Simulation summary

Task: estimate the r2SCAN result for Fe2Rh4Ir3 (C2/m).
Answer: states at the Fermi level 0.81 per eV per atom

Task: estimate the r2SCAN result for SrFe2P2 (No. 139).
Answer: states at the Fermi level 0.14 per eV per atom

Task: estimate the r2SCAN+rVV10 result for GdPaTe4 (Imm2).
Answer: states at the Fermi level 0.22 per eV per atom

Task: estimate the r2SCAN result for Ti4MnGa3 (No. 25).
Answer: states at the Fermi level 0.66 per eV per atom

Q: What does r2SCAN give for LaYCo4P4 (No. 123)?
A: The states at the Fermi level is 0.44 per eV per atom.

Q: What does r2SCAN give for ZrSn2 (No. 180)?
A: The states at the Fermi level is 0.43 per eV per atom.

Task: estimate the r2SCAN result for Ba6IrPtAg2 (No. 146).
Answer: states at the Fermi level 0.76 per eV per atom

Task: estimate the r2SCAN result for TiNiPd2 (No. 123).
Answer: states at the Fermi level 0.26 per eV per atom

Q: What does r2SCAN give for Y2Fe3CoSi4 (No. 115)?
A: The states at the Fermi level is 0.49 per eV per atom.

Q: What does r2SCAN give for CaNi4Cu (No. 216)?
A: The states at the Fermi level is 0.73 per eV per atom.

Task: estimate the r2SCAN+rVV10 result for CuHfSnS3 (No. 51).
Answer: states at the Fermi level 0.21 per eV per atom

Q: What does r2SCAN give for Nb4ZnC2S (No. 187)?
A: The states at the Fermi level is 0.49 per eV per atom.

Q: What does r2SCAN give for Mg6Cu2In (No. 71)?
A: The states at the Fermi level is 0.31 per eV per atom.

Q: What does r2SCAN give for K2Tl2IrO6 (C2/m)?
A: The states at the Fermi level is 0.25 per eV per atom.

Q: What does r2SCAN give for CaAgGa (Imm2)?
A: The states at the Fermi level is 0.41 per eV per atom.

Q: What does r2SCAN give for Lu (R-3m)?
A: The states at the Fermi level is 0.69 per eV per atom.